Calculated properties

Q: What does HSE06 with spin–orbit coupling give for electrons in BaNiO3-type BaTiSe3?
A: The Seebeck coefficient at 600 K (doping 1e+18 per cm³) is -34 μV/K, the Seebeck coefficient at 600 K (doping 1e+19 per cm³) is -42 μV/K, the Seebeck coefficient at 600 K (doping 1e+20 per cm³) is -95 μV/K and the Seebeck coefficient at 600 K (doping 1e+21 per cm³) is -49 μV/K.

Task: estimate the r2SCAN with spin–orbit coupling result for electrons in monoclinic Pb2Te3 (C2/c, #15) (remark: The undoped crystal's own electrons and holes change the coefficient by 10 μV/K or more up to 10¹⁹ per cm³ at 600 K and up to 10²⁰ at 900 K, and the second set's often at heavier doping and lower temperature too. Those values, of which some even have their sign reversed, hang on the gap, and on giving electrons and holes the same relaxation time. r2SCAN usually makes a gap too narrow. HSE06 gives these bands a gap of 0.42 eV).
Answer: Seebeck coefficient at 600 K (doping 1e+18 per cm³) -54 μV/K, Seebeck coefficient at 600 K (doping 1e+19 per cm³) -245 μV/K, Seebeck coefficient at 600 K (doping 1e+20 per cm³) -181 μV/K and Seebeck coefficient at 600 K (doping 1e+21 per cm³) -64 μV/K

Task: estimate the HSE06 with spin–orbit coupling result for electrons in PbFCl-type LaSF.
Answer: Seebeck coefficient at 600 K (doping 1e+18 per cm³) -485 μV/K, Seebeck coefficient at 600 K (doping 1e+19 per cm³) -290 μV/K and Seebeck coefficient at 600 K (doping 1e+20 per cm³) -117 μV/K

Q: What does r2SCAN with spin–orbit coupling give for electrons in orthorhombic CsOH (Pnma, #62)?
A: The Seebeck coefficient at 600 K (doping 1e+18 per cm³) is -609 μV/K, the Seebeck coefficient at 600 K (doping 1e+19 per cm³) is -412 μV/K, the Seebeck coefficient at 600 K (doping 1e+20 per cm³) is -225 μV/K and the Seebeck coefficient at 600 K (doping 1e+21 per cm³) is -70 μV/K.

Task: estimate the r2SCAN with spin–orbit coupling result for electrons in K-dawsonite (KAl(CO3)(OH)2).
Answer: Seebeck coefficient at 600 K (doping 1e+18 per cm³) -535 μV/K, Seebeck coefficient at 600 K (doping 1e+19 per cm³) -339 μV/K, Seebeck coefficient at 600 K (doping 1e+20 per cm³) -166 μV/K and Seebeck coefficient at 600 K (doping 1e+21 per cm³) -76 μV/K

Task: estimate the r2SCAN with spin–orbit coupling result for electrons in cubic ordered In0.125Ga0.875As (F-43m, #216) (remark: The undoped crystal's own electrons and holes change the coefficient by 10 μV/K or more up to 10¹⁸ per cm³ at 900 K, and the second set's often at heavier doping and lower temperature too. Those values hang on the gap, and on giving electrons and holes the same relaxation time. r2SCAN usually makes a gap too narrow. HSE06 gives these bands a gap of 1.00 eV).
Answer: Seebeck coefficient at 600 K (doping 1e+18 per cm³) -210 μV/K and Seebeck coefficient at 600 K (doping 1e+19 per cm³) -82 μV/K

Task: estimate the HSE06 with spin–orbit coupling result for electrons in orthorhombic PtSnSe (Pca2_1, #29).
Answer: Seebeck coefficient at 600 K (doping 1e+18 per cm³) -498 μV/K, Seebeck coefficient at 600 K (doping 1e+19 per cm³) -312 μV/K, Seebeck coefficient at 600 K (doping 1e+20 per cm³) -158 μV/K and Seebeck coefficient at 600 K (doping 1e+21 per cm³) -63 μV/K

Q: What does HSE06 hybrid DFT give for electrons in tetragonal SmIrSi3 (I4mm, #107)?
A: The Seebeck coefficient at 600 K (doping 1e+18 per cm³) is 6 μV/K, the Seebeck coefficient at 600 K (doping 1e+19 per cm³) is 6 μV/K, the Seebeck coefficient at 600 K (doping 1e+20 per cm³) is 6 μV/K and the Seebeck coefficient at 600 K (doping 1e+21 per cm³) is 5 μV/K.

Q: What does HSE06 with spin–orbit coupling give for electrons in monoclinic MgTi2O5 (C2/c, #15)?
A: The Seebeck coefficient at 600 K (doping 1e+18 per cm³) is -772 μV/K, the Seebeck coefficient at 600 K (doping 1e+19 per cm³) is -573 μV/K, the Seebeck coefficient at 600 K (doping 1e+20 per cm³) is -376 μV/K and the Seebeck coefficient at 600 K (doping 1e+21 per cm³) is -187 μV/K.

Q: What does r2SCAN with spin–orbit coupling give for holes in orthorhombic RbClO4 (remark: The holes are so heavy that they may hop rather than move in bands, which the calculation assumes)?
A: The Seebeck coefficient at 600 K (doping 1e+18 per cm³) is 906 μV/K, the Seebeck coefficient at 600 K (doping 1e+19 per cm³) is 707 μV/K, the Seebeck coefficient at 600 K (doping 1e+20 per cm³) is 509 μV/K and the Seebeck coefficient at 600 K (doping 1e+21 per cm³) is 311 μV/K.

Q: What does HSE06 with spin–orbit coupling give for electrons in trigonal BiInWO6 (P-31c, #163)?
A: The Seebeck coefficient at 600 K (doping 1e+18 per cm³) is -617 μV/K, the Seebeck coefficient at 600 K (doping 1e+19 per cm³) is -420 μV/K, the Seebeck coefficient at 600 K (doping 1e+20 per cm³) is -228 μV/K and the Seebeck coefficient at 600 K (doping 1e+21 per cm³) is -75 μV/K.

Task: estimate the r2SCAN with spin–orbit coupling result for electrons in trigonal K2SO3 (P-3m1, #164).
Answer: Seebeck coefficient at 600 K (doping 1e+18 per cm³) -753 μV/K, Seebeck coefficient at 600 K (doping 1e+19 per cm³) -555 μV/K, Seebeck coefficient at 600 K (doping 1e+20 per cm³) -358 μV/K and Seebeck coefficient at 600 K (doping 1e+21 per cm³) -170 μV/K